Simulation summary

RuFeCTe (Pmn21) was studied in HSE06 hybrid DFT (remark: not the ground state), where its calculated band gap equals 0.00 eV. Cs3Ag2Cl5 (P4/mmm) was studied in HSE06@PBE, where its calculated band gap equals 3.75 eV. Al2Ni (Immm) was studied in DFT-LDA, where its calculated band gap equals 0.00 eV. Within HSEsol, lead(II) titanate (Amm2, no. 38) (+1.5% (001) biaxial strain) is found to have a calculated band gap of 3.39 eV.